First-principles data

Crystal; Space group; Functional; Remark; Result
In2Ga2AlP5; R3m; DFT-PBEsol; doubtful; "mean electronic relative permittivity 10.51; mean lattice thermal conductivity at 300 K 29.04 W/(m K); lattice thermal conductivity across the c axis at 300 K 33.21 W/(m K); lattice thermal conductivity along the c axis at 300 K 20.70 W/(m K); mean lattice thermal conductivity at 300 K with a single isotope of each element 29.49 W/(m K); long-wavelength refractive index (mean over directions) 3.241"
Zn2Cd2S3Se; R3m, no. 160; DFT-PBEsol; doubtful; "mean electronic relative permittivity 6.643; long-wavelength refractive index (mean over directions) 2.578"